Crystal, Symmetry, Functional, Remark, Result
CaYCuTe2Se, No. 63, HSE06 + spin-orbit coupling, -, undoped carriers of each sign (600 K) 1.5e+15 per cm³; undoped carriers of each sign (900 K) 8.2e+16 per cm³
Ag2TiTeO6, R3, r2SCAN + spin-orbit coupling, "The undoped crystal's own electrons and holes change the coefficient by 10 μV/K or more up to 10¹⁸ per cm³ at 900 K, and the second set's often at heavier doping and lower temperature too. Those values hang on the gap, and on giving electrons and holes the same relaxation time. r2SCAN usually makes a gap too narrow. HSE06 gives these bands a gap of 2.41 eV", undoped carriers of each sign (900 K) 1.5e+17 per cm³
hexaindium heptasulfide (In6S7), No. 11, HSE06 + spin-orbit coupling, -, undoped carriers of each sign (600 K) 1.1e+16 per cm³; undoped carriers of each sign (900 K) 3.4e+17 per cm³
orthorhombic copper zinc silicon sulfide, -, r2SCAN + spin-orbit coupling, -, undoped carriers of each sign (900 K) 1e+15 per cm³
RhSbP, No. 14, HSE06 + spin-orbit coupling, -, undoped carriers of each sign (600 K) 8.8e+16 per cm³; undoped carriers of each sign (900 K) 2.2e+18 per cm³
Mg4SnGe, R-3m, HSE06 + spin-orbit coupling, -, undoped carriers of each sign (300 K) 5.9e+17 per cm³; undoped carriers of each sign (600 K) 7.3e+18 per cm³; undoped carriers of each sign (900 K) 2.5e+19 per cm³
rock salt thulium antimonide, -, r2SCAN + spin-orbit coupling, "The undoped crystal's own electrons and holes change the coefficient by 10 μV/K or more up to 10²¹ per cm³ at 300 K, up to 10²¹ at 600 K and up to 10²¹ at 900 K, and the second set's often at heavier doping and lower temperature too. Those values, of which some even have their sign reversed, hang on the overlap, and on giving electrons and holes the same relaxation time. r2SCAN can close a real gap. In the DFT code and without spin-orbit coupling, HSE06 gives these bands no gap", undoped carriers of each sign (300 K) 5.1e+20 per cm³; undoped carriers of each sign (600 K) 5.2e+20 per cm³; undoped carriers of each sign (900 K) 5.5e+20 per cm³
chalcopyrite silver gallium telluride, -, HSE06 + spin-orbit coupling, -, undoped carriers of each sign (600 K) 2.8e+14 per cm³; undoped carriers of each sign (900 K) 1.9e+16 per cm³
As8Te9, R-3m, HSE06 + spin-orbit coupling, -, undoped carriers of each sign (300 K) 1.3e+19 per cm³; undoped carriers of each sign (600 K) 3.2e+19 per cm³; undoped carriers of each sign (900 K) 6.1e+19 per cm³
Cs2ZrSe3, No. 63, r2SCAN + spin-orbit coupling, -, undoped carriers of each sign (900 K) 6.9e+15 per cm³
Ba3Al2P4, No. 62, r2SCAN + spin-orbit coupling, -, undoped carriers of each sign (900 K) 1.5e+16 per cm³
Ge8Se7S, P-1, HSE06 + spin-orbit coupling, -, undoped carriers of each sign (900 K) 2.9e+16 per cm³